PBE0-D3(BJ)/SMD//B3LYP-D4 with 12 explicit outer waters gives the reaction [Hf(HPO4)(H2PO4)(OH)(H2O)3](aq) ⇌ [Hf(HPO4)2(OH)(H2O)2]⁻(aq) + H2O + H⁺(aq) (ligand, in any protonation state: phosphate) (remark: the same calculation in ωB97M-V/SMD missed its lab check; the method's mean absolute error on like measurements is 2.2 log units) an acid dissociation exponent at 25 °C of 0.0. DLPNO-CCSD(T)/CBS//B3LYP-D4 plus ωB97M-V/SMD solvation with no outer waters and a literature proton hydration energy predicts that the ionization equilibrium [Hg(HSO4)(H2O)5]⁺ ⇌ H⁺ + [Hg(SO4)(H2O)5] in aqueous media (ligand, in any protonation state: sulfate) (remark: the same calculation in ωB97M-V/SMD missed its lab check; the method's mean absolute error on like measurements is 4.4 log units) has an acid dissociation exponent at 25 °C of -1.6. ωB97M-V/SMD//B3LYP-D4 with 12 explicit outer waters predicts that the loss of H⁺ from the neutral complex [La(C2H5O7P2)(H2O)5] to give [La(C2H4O7P2)(H2O)5]⁻ in water (ligand, in any protonation state: 1-hydroxyethane-1,1-diphosphonate) (remark: this method missed its lab check; the method's mean absolute error on like measurements is 1.6 log units) has an acid dissociation exponent at 25 °C of 5.0 and a standard Gibbs free energy of reaction at 25 °C of 28.4 kJ/mol. PBE0-D3(BJ)/SMD//B3LYP-D4 with 12 explicit outer waters predicts that the reaction [TeF(OH)3(H2O)](aq) ⇌ [TeOF(OH)2]⁻(aq) + H2O + H⁺(aq) (remark: the same calculation in ωB97M-V/SMD missed its lab check; the method's mean absolute error on like measurements is 2.2 log units; a species may have a lower form) has an acid dissociation exponent at 25 °C of 2.3. r2SCAN-D4/SMD//B3LYP-D4 with no outer waters and a literature proton hydration energy gives the dissociation equilibrium [Bi(C5H7O2)(H2O)6]²⁺ ⇄ H⁺ + [Bi(C5H7O2)(OH)(H2O)2]⁺ + 3 H2O in aqueous medium (ligand, in any protonation state: acetylacetonate) (remark: the same calculation in ωB97M-V/SMD missed its lab check; the method's mean absolute error on like measurements is 4.0 log units) an acid dissociation exponent at 25 °C of -0.5. DLPNO-CCSD(T)/CBS//B3LYP-D4 plus ωB97M-V/SMD solvation with no outer waters and a literature proton hydration energy gives the loss of H⁺ from the neutral complex [Sn(C6H6O7)(H2O)] to give [Sn(C6H5O7)(H2O)]⁻ in water (ligand, in any protonation state: citrate) (remark: the same calculation in ωB97M-V/SMD missed its lab check; the method's mean absolute error on like measurements is 4.4 log units) an acid dissociation exponent at 25 °C of 1.0. ωB97M-V/SMD//B3LYP-D4 with 12 explicit outer waters gives the loss of H⁺ from [Ta(HPO4)(OH)4(H2O)]⁻ to give [TaO(HPO4)(OH)3(H2O)]²⁻ in aqueous solution (ligand, in any protonation state: phosphate) (remark: this method missed its lab check; the method's mean absolute error on like measurements is 1.6 log units) an acid dissociation exponent at 25 °C of 2.4 and a standard Gibbs free energy of reaction at 25 °C of 13.9 kJ/mol. r2SCAN-D4/SMD//B3LYP-D4 with 12 explicit outer waters gives the aqueous equilibrium [Ag(C3H2O4)(H2O)]⁻ ⇌ [Ag(C3H2O4)(OH)]²⁻ + H⁺ (ligand, in any protonation state: malonate) (remark: the same calculation in ωB97M-V/SMD missed its lab check; the method's mean absolute error on like measurements is 2.6 log units) an acid dissociation exponent at 25 °C of 9.2. ωB97M-V/SMD//B3LYP-D4 with no outer waters and a literature proton hydration energy gives the loss of H⁺ from [Cr(NO3)(H2O)5]²⁺ to form [Cr(NO3)(OH)(H2O)4]⁺ in aqueous solution (ligand, in any protonation state: nitrate) (remark: this method missed its lab check; the method's mean absolute error on like measurements is 4.1 log units; a structure keeps a stray imaginary mode) an acid dissociation exponent at 25 °C of -3.6 and a standard Gibbs free energy of reaction at 25 °C of -20.7 kJ/mol. ωB97M-V/C-PCM//B3LYP-D4 with no outer waters and a literature proton hydration energy predicts that [Fe(C5H7O2)(H2O)4]⁺ = [Fe(C5H7O2)(OH)(H2O)2] + H2O + H⁺ (aqueous) (ligand, in any protonation state: acetylacetonate) (remark: the same calculation in ωB97M-V/SMD missed its lab check) has an acid dissociation exponent at 25 °C of 9.9. PBE0-D3(BJ)/SMD//B3LYP-D4 with no outer waters and a literature proton hydration energy predicts that the aqueous equilibrium [Sr(C5H7O2)(H2O)6]⁺ ⇌ [Sr(C5H7O2)(OH)(H2O)5] + H⁺ (ligand, in any protonation state: acetylacetonate) (remark: the same calculation in ωB97M-V/SMD missed its lab check; the method's mean absolute error on like measurements is 4.1 log units) has an acid dissociation exponent at 25 °C of 18.7. ωB97M-V/SMD//B3LYP-D4 with 12 explicit outer waters plus a DLPNO-CCSD(T) correction found without them gives the loss of H⁺ from the neutral complex [TaO(C2H4NO2)2(OH)(H2O)] to give [TaO(C2H4NO2)2(OH)2]⁻ in water (ligand, in any protonation state: glycinate) (remark: the same calculation in ωB97M-V/SMD missed its lab check; the method's mean absolute error on like measurements is 1.9 log units) an acid dissociation exponent at 25 °C of 6.6. r2SCAN-D4/SMD//B3LYP-D4 with no outer waters and a literature proton hydration energy predicts that the loss of H⁺ from [Ni(C3H4N2)2(H2O)4]²⁺ to form [Ni(C3H4N2)2(OH)(H2O)3]⁺ in aqueous solution (ligand, in any protonation state: pyrazole) (remark: the same calculation in ωB97M-V/SMD missed its lab check; the method's mean absolute error on like measurements is 4.0 log units) has an acid dissociation exponent at 25 °C of 9.0. LC-ωPBE-D3(BJ)/SMD//B3LYP-D4 with no outer waters and a literature proton hydration energy predicts that the ionization equilibrium [Co(C2O4)(H2O)4]⁺ ⇌ H⁺ + [Co(C2O4)(OH)(H2O)3] in aqueous media (ligand, in any protonation state: oxalate) (remark: the same calculation in ωB97M-V/SMD missed its lab check; the method's mean absolute error on like measurements is 4.1 log units) has an acid dissociation exponent at 25 °C of 0.8. ωB97M-V/SMD//B3LYP-D4 with 12 explicit outer waters plus a DLPNO-CCSD(T) correction found without them gives the ionization equilibrium [Cd(HSO4)(H2O)5]⁺ ⇌ H⁺ + [Cd(SO4)(H2O)5] in aqueous media (ligand, in any protonation state: sulfate) (remark: the same calculation in ωB97M-V/SMD missed its lab check; the method's mean absolute error on like measurements is 1.9 log units) an acid dissociation exponent at 25 °C of -1.1. LC-ωPBE-D3(BJ)/SMD//B3LYP-D4 with no outer waters and a literature proton hydration energy gives the aqueous equilibrium [Ba(C5H7O2)(H2O)7]⁺ + H2O ⇌ [Ba(C5H7O2)(OH)(H2O)7] + H⁺ (ligand, in any protonation state: acetylacetonate) (remark: the same calculation in ωB97M-V/SMD missed its lab check; the method's mean absolute error on like measurements is 4.1 log units) an acid dissociation exponent at 25 °C of 18.4.